## hydroxylated monoclinic ZrO2(-111), with 4.5 bridging OH per nm², surface O atom (bonded to 3 Zr, and to Si of the adsorbate; 0.7 Å below the adsorbate-free surface's top heavy atom) beside reacted SiH2I2 (split into SiH2 (on O and Zr), I (on Zr) and I (with no bond to the surface)), coverage 0.75 per nm²
r2SCAN+rVV10 results
remark: other products may be lower
d_min(O–Zr): 2.14 angstrom
distance from O to its farthest bonded Zr neighbor: 2.65 angstrom
surface–adsorbate O–Si bond length: 1.64 angstrom